Q: What does HSE06, as a correction to r2SCAN give for the Lu₂Si₂O₇ (1 1 0) surface (Fd-3m, #227) (against: GaAs)?
A: The ionization potential from the HSE06 hybrid functional is 7.09 eV and the EA (HSE06) is 0.11 eV.

Q: What does HSE06, as a correction to r2SCAN give for the Ho₂MgGeO₆ (1 1 -2) surface (P2₁/c, #14) (against: GaAs) (remark: 4f levels left out)?
A: The ionization potential from the HSE06 hybrid functional is 8.11 eV and the EA (HSE06) is 1.40 eV.

Task: estimate the HSE06, as a correction to r2SCAN+rVV10 result for the KMg₄SbTe₃ (01-12) surface (P-3m1, #164).
Answer: ionization potential from the HSE06 hybrid functional 4.69 eV and electron affinity χ of the lowest-energy surface calculated with HSE06 2.93 eV

Q: What does HSE06, as a correction to r2SCAN+rVV10 give for the BeAu₂O₄ (0 0 1) surface (P4/nmm, #129)?
A: The ionization potential from the HSE06 hybrid functional is 9.29 eV and the EA (HSE06) is 6.24 eV.

Q: What does HSE06, as a correction to r2SCAN+rVV10 give for the In(OH)₂F (0 1 0) surface (Pmn2₁, #31)?
A: The ionization potential from the HSE06 hybrid functional is 8.18 eV and the electron affinity χ of the lowest-energy surface calculated with HSE06 is 3.30 eV.

Q: What does HSE06, with the vacuum from r2SCAN+rVV10 give for the GaAsO₄ (1 1 0) surface (P2/c, #13)?
A: The ionization potential from the HSE06 hybrid functional is 9.96 eV and the electron affinity χ of the lowest-energy surface calculated with HSE06 is 6.22 eV.

Q: What does HSE06, as a correction to r2SCAN+rVV10 give for the Cs₄Mg₃As₂S₂ (1 0 0) surface (Cccm, #66)?
A: The ionization potential from the HSE06 hybrid functional is 2.24 eV and the electron affinity χ of the lowest-energy surface calculated with HSE06 is -0.46 eV.

Q: What does HSE06, as a correction to r2SCAN+rVV10 give for the Ag₄Nb₅MoO₁₅F₅ (1 0 0) surface (P1, #1)?
A: The ionization potential from the HSE06 hybrid functional is 9.32 eV.